1. diamond cubic Si [Fd-3m], Co on Si's site, charge -2, spin 3/2, about Td symmetry, nucleus: Co with 4 Si at 2.31 Å, part of the defect and with the most spin: r²SCAN on HSE06 geometries (remark: transition-metal guests' couplings missed their lab check; sensitive to the k-mesh; the orbital term is left out, and may be large; in a test radical the isotropic part was over 25% off the all-electron value) isotropic hyperfine coupling constant of ⁵⁹Co -36.6 MHz, ⁵⁹Co dipolar hyperfine term A_dip (A∥ = A_iso + 2A_dip) 0.00 MHz